First-principles data

AlGa4BN6 (P3m1) by r²SCAN → lattice constant a 3.082 Å, unit-cell edge length c 15.08 Å, volumetric mass density 5.362 g cm⁻³, mean nearest-neighbor separation 1.832 Å
CaNi5 (P6/mmm) by PBEsol → ΔH_f -0.08 eV per atom
ordered HfW0.5Mo0.5N2 (C2/m), at 4.5 GPa by revPBE → density of electronic states g(E) within roughly 0.2 eV on either side of the Fermi level 0.243 states/eV per atom
Zn2MgSSe2 (P-3m1) by PET-OMat-S (machine-learned potential) → lowest ω_opt(Γ) (< 0 if imaginary) -119.3 cm⁻¹
FeNi (R-3m), -1% [11-20] uniaxial strain by MEAM (force field) → strain energy per atom 0.754 meV per atom, axial stress under uniaxial loading (tensile positive) -2.172 GPa
SnCdCu2O4 (P-3m1), at 2 GPa by PBE+D3(BJ) → theoretical band gap E_g 0.00 eV
Hf2TiNiSi4 (Pm), +5.4% shear strain between [100] and [010] by PBEsol → density of electronic states g(E) within roughly 0.2 eV on either side of the Fermi level 0.536 states/eV per atom, strain energy per atom 11.28 meV per atom, stress in shear 4.329 GPa
wurtzite MgS (P63mc) by PBEsol → G_VRH 17.66 GPa, modulus of elasticity (Hill average) 48.10 GPa, C11 84.75 GPa, C12 50.35 GPa, C13 44.19 GPa
Co2PtPdO4 (C2/m) by PET-OMat-S (machine-learned potential) → cell volume per atom 10.5 Å³/atom
Cu2CN2 (I4/mmm), under biaxial strain of -0.75% in the (100) plane by PBEsol → strain energy per atom 0.828 meV per atom, average of the two in-plane principal stresses (tension taken as positive) -1.382 GPa
Zr3SnPb2O9 (P4/mmm) by PBE (remark: doubtful) → directionally averaged hole effective mass (harmonic mean) 0.467 m_0
GaAsP2Te6 (P21) by HSE06@PBE (remark: doubtful: the step to a band edge, which was taken from another method's bands, may not hold here) → theoretical band gap E_g 0.55 eV
AlNi (R-3m), keeping the PtAl lattice by PBEsol → mean nearest-neighbor separation 2.623 Å, mean bond length between the Ni site and its 12 nearest neighbours 2.759 Å
RuPbSb2 (R3m), at 4 GPa by PBEsol → density of electronic states g(E) within roughly 0.2 eV on either side of the Fermi level 0.724 states/eV per atom, average electron speed at the Fermi level 4.536 10⁵ m/s
tetragonal SnF2, +3% [001] uniaxial strain by PBEsol → effective mass of electrons 0.66 m_0
V6PN2 (P-31m), P-31m atomic arrangement with 67% mixed pairs by LDA → cell volume per atom 11.3 Å³/atom